Relaxed structures from a DFT study of cleavage through a sheet of interstitial Li in the (111) plane of Si (Fd-3m); 1.95 Li per nm² or 1 per 4 primitive cells of the plane, neutral cell, cut between atomic planes 2.36 Å apart

They can include metastable forms, forms that only their symmetry keeps from distorting, and reference structures, such as a clean host or a free molecule. Many lattices were held, and may come from another functional. Learned potentials proposed many of the starting structures, and made any amorphous part.

A slab (1 Li and 48 Si atoms), relaxed in r2SCAN with the first 16 atoms held:
49
Lattice="7.6933 0 0 3.8467 6.6626 0 0 0 29" pbc="T T F"
Si 3.842 0.002 12.532
Si 7.689 0.002 12.532
Si 5.765 3.333 12.532
Si 9.612 3.333 12.532
Si 1.919 1.113 13.317
Si 5.765 1.113 13.317
Si 3.842 4.444 13.317
Si 7.689 4.444 13.317
Si 1.919 1.113 15.673
Si 5.765 1.113 15.673
Si 3.842 4.444 15.673
Si 7.689 4.444 15.673
Si 3.842 2.223 16.458
Si 7.689 2.223 16.458
Si 5.765 5.554 16.458
Si 9.612 5.554 16.458
Si 3.842 1.167 5.842
Si 7.689 1.166 5.844
Si 1.919 0.053 6.343
Si 5.765 0.053 6.343
Si 5.765 4.53 7.124
Si 9.612 4.53 7.124
Si 3.842 3.133 7.167
Si 7.689 3.134 7.168
Si 5.766 5.484 9.343
Si 9.612 5.484 9.343
Si 3.842 2.291 9.4
Si 7.689 2.292 9.401
Si 7.689 6.66 10.077
Si 11.535 6.66 10.076
Si 1.919 3.322 10.252
Si 5.765 3.322 10.252
Si 3.842 2.235 18.844
Si 5.758 5.569 18.753
Si 9.62 5.569 18.753
Si 7.689 2.194 18.926
Si 5.787 3.408 19.648
Si 9.591 3.408 19.648
Si 7.689 6.578 19.627
Si 3.842 6.568 19.668
Li 3.842 2.183 21.274
Si 5.794 4.229 21.915
Si 9.584 4.229 21.915
Si 3.842 5.602 21.889
Si 7.689 5.732 21.909
Si 7.689 1.091 22.803
Si 1.933 2.181 23.13
Si 5.751 2.181 23.13
Si 3.842 0.92 23.453

A slab (1 Li and 48 Si atoms), relaxed in r2SCAN with the first 16 atoms held:
49
Lattice="7.6933 0 0 3.8467 6.6626 0 0 0 29" pbc="T T F"
Si 3.844 0.002 12.532
Si 7.691 0.002 12.532
Si 5.767 3.333 12.532
Si 9.614 3.333 12.532
Si 1.921 1.113 13.317
Si 5.767 1.113 13.317
Si 3.844 4.444 13.317
Si 7.691 4.444 13.317
Si 1.921 1.113 15.673
Si 5.767 1.113 15.673
Si 3.844 4.444 15.673
Si 7.691 4.444 15.673
Si 3.844 2.223 16.458
Si 7.691 2.223 16.458
Si 5.767 5.554 16.458
Si 9.614 5.554 16.458
Si 3.845 1.17 5.839
Si 7.691 1.17 5.839
Si 1.921 0.059 6.345
Si 5.768 0.059 6.345
Si 5.768 4.533 7.124
Si 9.614 4.533 7.125
Si 3.844 3.134 7.168
Si 7.691 3.134 7.168
Si 5.768 5.482 9.343
Si 9.614 5.481 9.343
Si 3.844 2.29 9.4
Si 7.691 2.29 9.4
Si 3.844 6.658 10.076
Si 7.691 6.658 10.076
Si 1.921 3.32 10.252
Si 5.768 3.32 10.252
Si 5.766 5.532 18.744
Si 9.611 5.59 18.735
Si 3.85 2.226 18.917
Si 7.681 2.225 18.917
Si 9.613 3.453 19.614
Si 3.839 6.558 19.639
Si 7.691 6.559 19.64
Si 5.766 3.393 19.682
Li 1.911 1.288 20.909
Si 5.766 4.226 21.905
Si 9.612 4.175 21.905
Si 3.832 5.628 21.897
Si 7.699 5.628 21.897
Si 3.848 1.148 22.789
Si 7.68 1.146 22.793
Si 5.764 2.274 23.243
Si 1.917 2.256 23.371
